bare TiN(100), bis(ethylcyclopentadienyl)ruthenium adsorbed on a full inhibitor layer of imidazole (bound by imidazole → C3H3N2* + ½ H2; 3.9 per nm²), 1.78 nm² cell
functional: transition-state theory on rev-vdW-DF2//r²SCAN+rVV10
remark: not checked against measurements; with estimated vibrations
Arrhenius E$_a$ for molecular desorption at 250 °C: 0.71 eV
base-10 logarithm of the rate constant for desorption of the intact molecule in s⁻¹ at 150 °C: 9.8
base-10 logarithm of the rate constant for desorption of the intact molecule in s⁻¹ at 250 °C: 11.4
base-10 logarithm of the rate constant for desorption of the intact molecule in s⁻¹ at 350 °C: 12.5

clean Cu(111) surface, reaction Ru(tmm)(CO)3 → Ru(tmm)(CO)2* + CO* (Ru(tmm)(CO)3 = tricarbonyl(trimethylenemethane)ruthenium) at a full inhibitor layer of 1,3-diisopropylimidazol-2-ylidene (bound by IiPr → IiPr*; 1.3 per nm²), less one molecule per cell,, 1.48 nm² cell
functional: optB88-vdW//r²SCAN+rVV10
remark: not checked against measurements
apparent barrier (transition state vs. separated reactants): -0.31 eV
activation barrier from the adsorbed state: 0.24 eV
shift of the transition-state energy by the inhibitor, inhibited less uninhibited surface, each at its best site: -0.27 eV
reaction energy from the separated reactants to the adsorbed products: -1.32 eV

clean Ru(0001) surface, reaction [C4H9S]* + RuCpEt(CO)2 → [C4H9S]Ru(C5H5)Et(CO)* + CO (RuCpEt(CO)2 = dicarbonyl(cyclopentadienyl)(ethyl)ruthenium) at a full inhibitor layer of butanethiol (bound by BuSH → C4H9S* + ½ H2; 5.7 per nm²), less one molecule per cell,, 1.57 nm² cell, gas at 10 Pa
functional: transition-state theory on optB88-vdW//r²SCAN+rVV10
remark: not checked against measurements; from a constrained structure, not a true saddle; the final products' energy is unknown; with estimated vibrations
log10 of the net rate per site in s⁻¹ at 150 °C, for this reaction in the absence of competing ones: -27.1
log10 of the net rate per site in s⁻¹ at 250 °C, for this reaction in the absence of competing ones: -22.5
log10 of the net rate per site in s⁻¹ at 350 °C, for this reaction in the absence of competing ones: -19.3

clean a-HfO$_2$ surface, reaction C4H9S* → C4H8 + S* + H* at a full inhibitor layer of butanethiol (bound by BuSH → C4H9S* + H*; 0.8 per nm²), 1.19 nm² cell
functional: transition-state theory on ωB97M-V//r²SCAN+rVV10
remark: r2SCAN+rVV10 missed its lab check on layers' densities and losses; one patch of a glass that a learned potential made
log10 of the net rate per site in s⁻¹ at 150 °C, for this reaction in the absence of competing ones: -18.7
log10 of the net rate per site in s⁻¹ at 250 °C, for this reaction in the absence of competing ones: -12.5
log10 of the net rate per site in s⁻¹ at 350 °C, for this reaction in the absence of competing ones: -8.4
log10 of the net rate per site in s⁻¹ at 450 °C, for this reaction in the absence of competing ones: -5.3

clean Mo(110) surface, reaction MoO2Cl2 → MoO2Cl* + Cl* at a full inhibitor layer of 1,3-diisopropylimidazol-2-ylidene (bound by IiPr → C9H15N2* + ½ H2; 2.0 per nm²), less one molecule per cell,, 1.54 nm² cell, gas at 10 Pa
functional: transition-state theory on rev-vdW-DF2//r²SCAN+rVV10
remark: not checked against measurements; an upper limit; with estimated vibrations
log10 γ (γ = reaction probability per collision) at 400 °C: 0.0

amorphous Si3N4 with 4.3 NH2 and 4.3 NH per nm², carrying the product of CoCp(CO)2 → Co(C5H5)(CO)* + CO, reaction Co(C5H5)(CO)* + H2 → CoH(C5H5)(CO)* + H* (with that H on an atom that held the fragment), 1.16 nm² cell
functional: HSE06-D3(BJ)//r²SCAN+rVV10
remark: not checked against measurements; its edge-sharing tetrahedra may be unusually reactive; one patch of a glass that a learned potential made; other bonds change too; the path runs on past a lower product; the precursor's own reaction is doubtful; the slab has a lower form
reaction energy from the separated reactants to the adsorbed products: 0.22 eV

a-WO$_3$ with 4.1 OH/nm² (W native oxide model), reaction O-[C6H11]* + MoO2Cl2 → O-MoOCl2(O[C6H11])* at a full inhibitor layer of 3-hexyne (bound by hexyne + H* → C6H11*; 2.7 per nm²), 1.46 nm² cell, gas at 10 Pa
functional: transition-state theory on optB88-vdW//r²SCAN+rVV10
remark: not checked against measurements; a surface atom is drawn up, over an unknown barrier; from a constrained structure, not a true saddle; its electronic state is in doubt; one patch of a glass that a learned potential made; with estimated vibrations
common logarithm of the forward reaction rate coefficient (per second, from the adsorbed state) at 400 °C: -8.6

methylated amorphous SiO2 (a model of SiOCH), with 2.8 Si-CH3 and 1.4 OH per nm², reaction O-H* + Cu(dmap)2 → O-Cu(dmap)* + Hdmap (Cu(dmap)2 = bis(1-dimethylamino-2-propoxo)copper), 1.45 nm² cell
functional: HSE06-D3(BJ)//r²SCAN+rVV10
remark: not checked against measurements; one patch of a glass that a learned potential made; the slab may have a lower form
reaction energy from the separated reactants to the adsorbed products: -1.23 eV
overall reaction energy, separated reactants to separated products: -0.18 eV
product desorption energy: 1.05 eV

hydroxylated (-111) surface of monoclinic ZrO$_2$, with 4.5 bridging OH groups per nm², reaction Ru(tmm)(CO)3 → Ru(tmm)(CO)2* + CO (Ru(tmm)(CO)3 = tricarbonyl(trimethylenemethane)ruthenium) at a full inhibitor layer of ethanol (bound by EtOH + OH* → C2H5O* + H2O; 4.5 per nm²), 1.33 nm² cell, gas at 10 Pa
functional: transition-state theory on rev-vdW-DF2//r²SCAN+rVV10
remark: not checked against measurements; a higher saddle may lie on the way; from a constrained structure, not a true saddle; the constraint may raise the top; with estimated vibrations
common logarithm of the forward reaction rate coefficient (per second, from the adsorbed state) at 250 °C: -20.8

OH-terminated wurtzite ZnO(0001) with a bridging hydroxyl density of 5.6 nm⁻², reaction MoCl5 → MoCl3* + Cl* + Cl* (in which further bonds part too), 1.08 nm² cell
functional: optB88-vdW//r²SCAN+rVV10
remark: r2SCAN+rVV10 missed its lab check on barriers; a lower path may exist; other bonds change too; the polar slab has an unscreened field
apparent barrier (transition state vs. separated reactants): -3.98 eV

Cu$_2$O(100) with 5.6 bridging OH per 100 Å² (model for the native oxide on copper), HfCl4 adsorbed on a full inhibitor layer of acetylacetone (enol) (bound by Hacac + OH* → C5H7O2* + H2O; 2.8 per nm²), less one molecule per cell,, 1.43 nm² cell, gas at 10 Pa
functional: transition-state theory on r²SCAN+rVV10
remark: not checked against measurements; with estimated vibrations
log10 θ$_{eq}$ of the intact molecule at 250 °C, neglecting reactions: 0.0

clean Pt(111) surface, H2O adsorbed on a full inhibitor layer of trimethoxy(propyl)silane (bound by Si(nPr)(OMe)3 → SiC6H15O3* + ½ H2; 1.8 per nm²), 1.67 nm² cell
functional: RPBE//r²SCAN+rVV10
remark: r2SCAN+rVV10 missed its lab check on layers' densities and losses
energy of molecular adsorption, with negative values meaning bound: 0.22 eV